Simulation summary

Calculations on the (3 3 -1) Hg2 Mg1 Te3 surface [Cc, No. 9] with r2SCAN yield an E_surf of 0.22 J/m2.
With r2SCAN+rVV10, we obtain for the (021) surface of ThRh2In2 [Cmc21] an E_surf of 1.37 J/m2.